Compound; Space group; System; Method; Remark; Highest power factor over relaxation time (with a coefficient of at least 100 microvolt per K, 300 K) [×10¹⁰ W/(m K² s)]
Sb2Se3; C2/m; p-type carriers; r²SCAN + spin-orbit coupling; The undoped crystal's own electrons and holes change the coefficient by 10 μV/K or more up to 10¹⁸ per cm³ at 600 K and up to 10¹⁹ at 900 K, and the second set's often at heavier doping and lower temperature too. Those values, of which some even have their sign reversed, hang on the gap, and on giving electrons and holes the same relaxation time. r2SCAN usually makes a gap too narrow. HSE06 gives these bands a gap of 0.75 eV; 16